r2SCAN+SOC predicts that Hf₂NbVN₄ [P1̄] (P1̄ ordering, 80% unlike pairs) has a N(E) within ~0.4 eV of E_F of 0.219 states/eV per atom.